Simulation summary

crystal & symmetry & method & volume per atom [Å³/atom] \\
\hline
BaNi2Sb2 & I4/mmm & r2SCAN+rVV10 & 22.5 \\
Mn3CoH5 & C2/c & r2SCAN meta-GGA & 7.7 \\